Q: What does r²SCAN+rVV10 give for EtI adsorbed on amorphous SiO2 with 2.1 OSiMe3 and 2.1 OH per nm² (molecularly adsorbed at 0.69 per nm²) (remark: distant slab atoms move, so it may depend on the cell's size; one small patch, and a learned potential made the glass; the surface is metastable, as it has a lower form)?
A: The surface deformation energy is 0.06 eV, the distortion energy of the adsorbate, E_dist,ads is 0.00 eV, the interaction energy between the deformed adsorbate and the deformed surface is -0.54 eV and the nonlocal dispersion contribution to the adsorption energy is -0.33 eV.

Q: What does r²SCAN+rVV10 give for SiMe3Cl adsorbed on fluorinated monoclinic HfO2(001), with 7.6 bridging F per nm² (molecularly adsorbed at 0.95 per nm²) (remark: one of several forms of this termination; the surface is metastable, as it has a lower form; at best metastable, as a reacted form is lower in r2SCAN+rVV10)?
A: The surface deformation energy is 0.15 eV, the distortion energy of the adsorbate, E_dist,ads is 0.05 eV, the interaction energy between the deformed adsorbate and the deformed surface is -1.03 eV and the nonlocal dispersion contribution to the adsorption energy is -0.39 eV.